Simulation summary

Within PBEsol, a neutral V_Mg center (next to 2 Cu and 10 Mg) in Mg14CuAl (P-6m2) (48-atom cell, from the pure elements) (remark: doubtful) is found to have a formation energy of 0.73 eV. Within PBEsol, a neutral V_P center in Al5N4P (I-4m2) (50-atom cell, from the pure elements) is found to have a formation energy of -0.93 eV. A neutral Y_Al center in Y3Ag2Al (P-3m1) (36-atom cell, from the pure elements) was studied in PET-MAD-S 1.6 (machine-learned potential), where its formation energy equals 2.32 eV. A neutral At vacancy (site 3 of 4) in CdAt3 (C2) (32-atom cell, Cd-rich) was studied in r2SCAN, where its formation energy equals 1.54 eV. Within N12, a neutral V_La center in La3IrIn3Sn2 (P31m) (27-atom cell, from the pure elements) (remark: doubtful: it includes the strain energy of another functional's geometry) is found to have a formation energy of 3.78 eV. A neutral V_Ba center (next to 6 Se) in Ba3Se2Po (P-3m1) (24-atom cell, from the pure elements) was studied in HSE06 (remark: doubtful: it includes the strain energy of another functional's geometry), where its formation energy equals 6.95 eV. A neutral H_i center in CuTe2Se2 (P-1) (30-atom cell, from the pure elements) was studied in SOGGA (remark: doubtful: it includes the strain energy of another functional's geometry), where its formation energy equals 0.23 eV. A neutral Rh_Ga center in Li2RhGa (F-43m) (32-atom cell, from the pure elements) was studied in vdW-DF (remark: doubtful: it includes the strain energy of another functional's geometry), where its formation energy equals 1.24 eV. Within MS-B86bl, a neutral V_Cd center in ordered Mg0.5Cd0.5Se0.5Te0.5 (Cc) (32-atom cell, from the pure elements) (remark: doubtful: it includes the strain energy of another functional's geometry) is found to have a formation energy of 2.66 eV. A neutral Zn_Te center (site 2 of 4) in HgZn5Te6 (R3) (24-atom cell, from the pure elements) was studied in MACE-MPA-0 (machine-learned potential), where its formation energy equals 2.77 eV. A neutral H interstitial in TiNb2Al2 (P4/mbm) (30-atom cell, from the pure elements) was studied in AM05 (remark: doubtful: it includes the strain energy of another functional's geometry), where its formation energy equals -1.03 eV. Within r2SCAN, a neutral Vac_S center (site 2 of 5) in Mo3VS5Se3 (P3m1) (36-atom cell, from the pure elements) (remark: doubtful: it includes the strain energy of another functional's geometry) is found to have a formation energy of 3.17 eV. Within HSE06, a neutral V_Y center in Y3GaN (Pm-3m) (40-atom cell, from the pure elements) (remark: doubtful: it includes the strain energy of another functional's geometry) is found to have a formation energy of 1.55 eV. Within rVV10, a neutral V_In center (5-fold site) in ordered InGaS1.5Se1.5 (Cm) (30-atom cell, from the pure elements) is found to have a formation energy of 2.18 eV. A neutral V_Ga center (next to 4 P) in Ga4NP2Sb (Pmm2) (32-atom cell, from the pure elements) was studied in HSE06 (remark: doubtful: it includes the strain energy of another functional's geometry), where its formation energy equals 3.44 eV. A neutral Zn_i center in ordered Cd0.5Zn0.5Se (C2) (36-atom cell, from the pure elements) was studied in PET-OMat-S (machine-learned potential), where its formation energy equals 1.82 eV.